Simulation summary

According to r2SCAN+rVV10, Cu2HgSiTe4 (I-4) has a net moment of 0.00 μB/atom.
According to derived from a search for surface states (r2SCAN), monoclinic Al2GaP3 (Cc) (remark: may differ on a face or cut of like energy) has a share of the crystal's semilocal gap that the face keeps of 73 %.
According to the study of adsorption in the RPA (on RPBE's orbitals and r2SCAN+rVV10's structures), a (001)-oriented monoclinic zirconium trisulfide surface (P21/m) (sites: 1) has an adsorption energy of CO in the RPA of -0.10 eV.
According to r²SCAN, triclinic AuC8Hf15N8 (P1) has a bulk modulus of 247 GPa.
According to r²SCAN, monoclinic As2BaRh3 (C2/m) has a net moment of 0.00 μB/atom.
At the r²SCAN level, monoclinic AlCa7O48Ru16 (Cm) (remark: the magnetic order is undecided) shows a net moment of 0.15 μB/atom.
At the RPBE level, a (109)-oriented tetragonal Fe5Ni4 surface (I4/mmm) (slab: large) shows an adsorption energy of H by RPBE of -0.55 eV, an adsorption energy of N by RPBE of -0.65 eV and an adsorption energy of H less that of N by RPBE of 0.09 eV.
At the r²SCAN level, a neutral carbon-site vacancy in monoclinic C3Hf2Ta (C2/m) (C-rich) shows a defect formation energy of 1.28 eV.
According to r²SCAN, a (21-30)-oriented hexagonal AuO2Y surface (P63/mmc) has a surface energy of 0.97 J/m2.
At the r²SCAN level, a (13-3)-oriented monoclinic Mg3SSe2 surface (Cc) shows a surface energy of 0.58 J/m2.
At the r2SCANh level, BaSrO2 (R-3m) shows an energy of formation of -2.84 eV/atom.
According to RPBE, a (110)-oriented CsCl-type IrY surface has an adsorption energy of N by RPBE of -0.55 eV.